crystal	space group	system	functional	result
ZrTeS4	P2/m	sheet, 3 layers	DFT (LDA)	electron affinity χ 5.10 eV
ordered Ta0.75Nb0.25Pd2	Immm, No. 71	-	DFT-r2SCAN	mean atomic volume 15.8 Å^3/atom